{"formula": "HgZn2O3", "sg": "Fdd2", "case": "(010) surface, 5.1 Å film", "xc": "BEEF-vdW", "conduction band minimum below the vacuum level [eV]": 4.26}
{"formula": "(101) tetragonal La2PdO2 surface", "sg": "I4/mmm", "case": "11.3 Å film", "xc": "r2SCAN+D3(BJ)-ATM", "conduction band minimum below the vacuum level [eV]": 1.93}
{"formula": "(100) orthorhombic ordered Si1.5Ge0.5C surface", "sg": "Pmn21", "case": "7.8 Å film", "xc": "DFT (PBEsol)", "conduction band minimum below the vacuum level [eV]": 4.88}
{"formula": "monoclinic C3N2H4I", "sg": "C2/m", "case": "2D sheet, 1 layer", "xc": "DFT-LDA", "conduction band minimum below the vacuum level [eV]": 3.25}
{"formula": "Y2ScAlN4", "sg": "C2/m", "case": "(010) surface, 4.9 Å film", "xc": "DFT (PBEsol)", "conduction band minimum below the vacuum level [eV]": 2.74}
{"formula": "(100) monoclinic Sc4GeO8 surface", "sg": "C2/m", "case": "15.1 Å film", "xc": "r2SCAN+D3(BJ)-ATM", "conduction band minimum below the vacuum level [eV]": 4.78}
{"formula": "(100) tetragonal CaGa2SiN4 surface", "sg": "I-42m", "case": "4.9 Å film", "xc": "DFT (PBEsol)", "conduction band minimum below the vacuum level [eV]": 4.63}
{"formula": "(110) tetragonal ordered Ga0.2Al0.8N surface", "sg": "I4/m", "case": "18.3 Å film", "xc": "hybrid DFT (HSE06)", "conduction band minimum below the vacuum level [eV]": 2.15}